W5Mo (P4/mmm), (110) surface, 6.7 Å film | HSE06 hybrid DFT (remark: doubtful) | density of states within about 0.2 eV of the Fermi level 0.671 states/eV per atom
Ni2AuIn (P6mm) | HSE06 hybrid DFT | density of states within about 0.4 eV of the Fermi level 0.441 states/eV per atom
Sr3Mg2In9 (C2/m) | HSE06 hybrid DFT | density of states within about 0.4 eV of the Fermi level 0.343 states/eV per atom
Pd8InAl2(100) surface (C2/m), 6.4 Å film | r2SCAN meta-GGA | work function 4.6 eV
ZrNbO4F (C2/m) | DFT (PBEsol) (remark: doubtful) | hole mass (harmonic mean over directions) 3.273 m_e
MnPd3Ga2(110) surface (P4/mmm), 6.6 Å film | DFT (PBEsol) | magnetic moment 0.7 μB per atom
Ir4CuGa3(100) surface (I4/mmm), 6.4 Å film | HISS | calculated band gap 0.0 eV
KZnSb(11-20) surface (P-6m2), 4.5 Å film | GW (G0W0 from r2SCAN) | calculated band gap 2.7 eV